DFT results

N2O adsorbed on Si0.5Ge0.5(100)-(2×1), with one H on each dimer atom, coverage 0.82 per nm², reacted: split into N2 (unbound) and O (on Si), 1 N-O bond opened | ωB97M-V//r²SCAN+rVV10 (remark: not checked against measurements; one random arrangement of the alloy; other products may be lower) | reactive chemisorption energy, gas-phase reference (negative = exothermic) -4.81 eV
ZrCl4 on pristine rutile-type TiO2(110), coverage 0.87 per nm², reacted: split into ZrCl3 (on O and Ti) and Cl (on Ti), 1 Zr-Cl bond opened | r²SCAN+rVV10 (remark: not checked against measurements; depends on the slab's thickness; other products may be lower) | reactive chemisorption energy, gas-phase reference (negative = exothermic) -3.08 eV
MeSO3H adsorbed on amorphous Si3N4 with 4.3 NH2 and 4.3 NH per nm², coverage 0.86 per nm², reacted: split into CH3SO3 (on Si) and H (on N), 1 O-H bond opened | rev-vdW-DF2//r²SCAN+rVV10 (remark: not checked against measurements; one small patch, and a learned potential made the glass; the surface is metastable, as it has a lower form; other products may be lower) | reactive chemisorption energy, gas-phase reference (negative = exothermic) -1.86 eV
ZnCl2 adsorbed on bare β-Ga2O3(010), coverage 0.73 per nm², reacted: split into ZnCl (on Ga and O) and Cl (on Ga), 1 Zn-Cl bond opened | r²SCAN+rVV10 (remark: not checked against measurements; the surface is metastable, as it has a lower form; other products may be lower) | reactive chemisorption energy, gas-phase reference (negative = exothermic) -3.35 eV
SiH2I2/Co(0001), clean surface, coverage 1.19 per nm², reacted: split into SiH (on Co), H (on Co) and 2 × I (on Co), 1 Si-H and 2 I-Si bonds opened | r²SCAN+rVV10 (remark: this method missed its lab check; other products may be lower) | reactive chemisorption energy, gas-phase reference (negative = exothermic) -4.36 eV
NF3 adsorbed on amorphous InGaZnO4 with 6.9 OH per nm², coverage 0.86 per nm², reacted: split into NOF (with O from the surface, unbound), F (on Ga and Zn) and F (on Ga), 2 F-N bonds opened | ωB97M-V//r²SCAN+rVV10 (remark: not checked against measurements; one small patch, and a learned potential made the glass; the surface is metastable, as it has a lower form; other products may be lower) | reactive chemisorption energy, gas-phase reference (negative = exothermic) -4.61 eV
EtCOOH adsorbed on Si(100)-(2×1), with one OH and one H on each dimer, and every OH on the same side of the row, coverage 0.85 per nm², reacted: 1 of its O on 1 Si, 1 of its C on 1 Si, inserted into a surface bond, and in the surface 1 Si-Si bond opened | r²SCAN+rVV10 (remark: not checked against measurements; other products may be lower) | reactive chemisorption energy, gas-phase reference (negative = exothermic) -0.95 eV
atomic F adsorbed on α-cristobalite SiO2(101) with 4.9 Si-H per nm², coverage 0.61 per nm², reacted: on 1 Si, H came loose from the slab, and in the surface 1 Si-H bond opened | ωB97M-V//r²SCAN+rVV10 (remark: not checked against measurements; other products may be lower) | reactive chemisorption energy, gas-phase reference (negative = exothermic) -2.76 eV
EtSH adsorbed on hydroxylated bixbyite In2O3(111), with 3.4 bridging OH per nm², coverage 0.56 per nm², reacted: split into C2H5S (on In) and H (on O), 1 S-H bond opened | r²SCAN+rVV10 (remark: not checked against measurements; other products may be lower) | reactive chemisorption energy, gas-phase reference (negative = exothermic) -1.43 eV
iPrOH adsorbed on bare AlN(10-10), coverage 1.08 per nm², reacted: split into C3H7O (on Al) and H (on N), 1 O-H bond opened | RPBE-D3//r²SCAN+rVV10 (remark: not checked against measurements; other products may be lower) | reactive chemisorption energy, gas-phase reference (negative = exothermic) -2.96 eV
CF2/W(110), clean surface, coverage 0.88 per nm², reacted: split into CF (on W) and F (on W), 1 C-F bond opened | r²SCAN+rVV10 (remark: this method missed its lab check; other products may be lower) | reactive chemisorption energy, gas-phase reference (negative = exothermic) -5.37 eV
N2H4 on clean NiSi(010) (Pnma setting, b the shortest axis), coverage 0.89 per nm², reacted: split into 2 × NH2 (on Si), 1 N-N bond opened | r²SCAN+rVV10 (remark: not checked against measurements; the thin slab distorts; the surface is metastable, as it has a lower form; other products may be lower) | reactive chemisorption energy, gas-phase reference (negative = exothermic) -4.29 eV